DFT results

1. TiRhCoAl (space group P4mm, no. 99): GGA-PBE formation energy -0.7 eV per atom
2. ScPt (space group R-3m, no. 166): PET-OMAD-S (machine-learned potential) Poisson's ratio from the Hill-averaged bulk and shear moduli 0.365, aggregate compressional wave velocity VP 4.078 km/s, transverse wave speed cT in a polycrystalline solid 1.882 km/s, Debye temperature (elastic) 244.0 K; vs lab value: ScPt (CsCl type, Pm-3m): Debye temperature = 227 K (calorimetric, extrapolated to 0 K)